DFT results

Compound	Symmetry	Functional	Result
Ag₃AmF₇	Cm, #8	r²SCAN shifted to the HSE06 gap	real part of the refractive index for E ∥ b at 589 nm 2.07; principal refractive index at 589 nm (56° from a) 2.04; index of refraction at 589 nm for light polarized 19° from the c-axis 2.32
MgAl₃	P6₃/mmc, #194	r²SCAN	density of electronic states at ε_F 0.39 per eV per atom
Zr₂CuAl₄	Cmcm, #63	r²SCAN	average Bader charge of Zr 1.22 e; average Bader charge of Cu -2.50 e; average Bader charge of Al 0.02 e
Mg₁₄NiZn	Amm2, #38	r²SCAN	ΔE_f 0.0 eV atom⁻¹